DFT results

LAK on r²SCAN geometries run on amorphous InGaZnO4, O atom (bonded to 1 In, 1 Ga and 1 Zn; to 1 In, 1 Ga and 2 Zn without the defect; 2.68 Å from the defect) at an O vacancy (charge +2; the missing O was bonded to 3 In and 1 Ga; nearest metals Ga at 2.1 Å, In at 2.3 Å, In at 2.4 Å, In at 2.5 Å and Zn at 3.1 Å) (remark: such values missed their lab check; a learned potential made the glass; includes a lasting rearrangement of the glass) finished: nuclear quadrupole coupling constant C_Q of ¹⁷O = 5.15 MHz